{"compound": "monoclinic Ga₄AlP₄Sb", "space_group": "No. 8", "method": "SevenNet-l3i5 (machine-learned potential)", "formation enthalpy [eV atom⁻¹]": -0.37}
{"compound": "InGa2P2As", "space_group": "P3m1", "method": "PET-OMAD-S (machine-learned potential)", "bulk modulus B [GPa]": 68}
{"compound": "L12 Pd₃Sn (111) surface", "space_group": "No. 221", "system": "6.9 Å film", "method": "DFT (LDA)", "theoretical band gap Eg [eV]": 0.00}
{"compound": "tetragonal Y₂Bi₃SbO₈Br₂", "space_group": "No. 107", "method": "DFT (r2SCAN)", "electron effective mass [m0]": 0.27}